Calculated properties

## TiAl$_3$Ir$_4$Co$_{16}$ (P$\bar{4}$3m)
GGA-PBEsol results
DOS near E$_F$ (about ±0.4 eV): 1.235 states/eV per atom
spin polarization P close to the Fermi level: -56.94 %
maximum site-projected spin moment: 1.531 μB
excess enthalpy over a mechanical mixture of F$\bar{4}$3m TiIrCo$_4$ and F$\bar{4}$3m AlIrCo$_4$: 0.576 meV per atom

## Ti6ZnBi (Pm-3)
optPBE-vdW results
DOS near E$_F$ (about ±0.4 eV): 1.439 states/eV per atom